ZrCuSi2 [P4/nmm, no. 129], -1% biaxial strain in the (001) plane; PET-MAD-S 1.6 (machine-learned potential); energy difference ΔE with respect to the unstrained lattice 2.195 meV per atom; average in-plane stress (tensile positive) -2.334 GPa
CuGaSi [P4/nmm], -3% biaxial strain in the (001) plane; GGA-PBE (remark: doubtful); energy difference ΔE with respect to the unstrained lattice 6.998 meV per atom
Ba2CaWO6 [I4/m], -3% biaxial strain in the (110) plane; PET-OMAD-S (machine-learned potential); energy difference ΔE with respect to the unstrained lattice 23.15 meV per atom; average in-plane stress (tensile positive) -9.024 GPa
27R-carborundum, +0.5% biaxial strain in the (0001) plane; Vashishta (force field); energy difference ΔE with respect to the unstrained lattice 0.729 meV per atom; average in-plane stress (tensile positive) 2.233 GPa
Sn8S3Se3Te2 [Pm], +3% uniaxial strain along [100], other dimensions held; rev-vdW-DF2; energy difference ΔE with respect to the unstrained lattice 2.500 meV per atom; uniaxial tensile stress (negative in compression) 0.954 GPa
Ge4N4OS [Cm], +2% uniaxial strain along [010]; DFT-LDA; energy difference ΔE with respect to the unstrained lattice 2.673 meV per atom; uniaxial tensile stress (negative in compression) 3.224 GPa
NbO2 (niobium(IV) oxide) [C2/m, no. 12], -4.5% uniaxial strain along [001]; PET-OMAD-S (machine-learned potential) (remark: doubtful: it relaxed to a cell whose proportions differ from the given one's by over 8%); energy difference ΔE with respect to the unstrained lattice 5.811 meV per atom; uniaxial tensile stress (negative in compression) -6.619 GPa
GaAl2N3 [Cm, no. 8], +1% uniaxial strain along [100]; PET-MAD-S 1.6 (machine-learned potential); energy difference ΔE with respect to the unstrained lattice 1.075 meV per atom; uniaxial tensile stress (negative in compression) 3.067 GPa
KScSn2O6 [Pmm2], +0.75% biaxial strain in the (010) plane; GGA-PBE; energy difference ΔE with respect to the unstrained lattice 0.749 meV per atom; average in-plane stress (tensile positive) 1.397 GPa
B19′ NiTi, -3% biaxial strain in the (010) plane; PET-MAD-S 1.6 (machine-learned potential); energy difference ΔE with respect to the unstrained lattice 12.67 meV per atom; average in-plane stress (tensile positive) -5.092 GPa
K3W4O12 [Im-3m, no. 229], -1% uniaxial strain along [001]; PET-MAD-S 1.6 (machine-learned potential); energy difference ΔE with respect to the unstrained lattice 1.527 meV per atom; uniaxial tensile stress (negative in compression) -3.984 GPa
SnGeO4 [Cmmm, no. 65], +2% biaxial strain in the (001) plane; DFT-LDA; energy difference ΔE with respect to the unstrained lattice 8.914 meV per atom; average in-plane stress (tensile positive) 6.530 GPa
GeSi2O6 [C222, no. 21], +3.6% biaxial strain in the (100) plane; GGA-PBEsol; energy difference ΔE with respect to the unstrained lattice 19.25 meV per atom; average in-plane stress (tensile positive) 6.057 GPa
AlB5As6 [Pm, no. 6], +2% biaxial strain in the (100) plane; GFN1-xTB (tight binding); energy difference ΔE with respect to the unstrained lattice 10.30 meV per atom; average in-plane stress (tensile positive) 5.552 GPa
In5AlP6 [Cm], -3% uniaxial strain along [001]; MACE-MPA-0 (machine-learned potential); energy difference ΔE with respect to the unstrained lattice 6.550 meV per atom; uniaxial tensile stress (negative in compression) -2.760 GPa
InGaAlP3 [Imm2, no. 44], +2% biaxial strain in the (001) plane; PET-OMAD-S (machine-learned potential); energy difference ΔE with respect to the unstrained lattice 5.591 meV per atom; average in-plane stress (tensile positive) 2.023 GPa